{"formula": "interstitial Cl in amorphous In2O3", "case": "at a site where it rests at charge -1 as a chloride ion, with Cl bonded to In at 2.62 Å, In at 2.68 Å, In at 2.88 Å, Fermi level at the conduction band minimum, against ½Cl2", "xc": "DFT (r2SCAN)", "remark": "a learned potential made the glass; not checked against measurements; one site in one model; a lower form exists; includes a lasting rearrangement of the glass", "charged-state formation energy (q = -1) [eV]": -0.37}